- Co2SnPb3 [Fmm2]: PET-OMat-S (machine-learned potential) (remark: doubtful: the cell and its end members may not have kept one structure) energy of mixing ΔE_mix (reference states: CoSn2 and CoPb2, both in space group I4/mcm) 23.23 meV per atom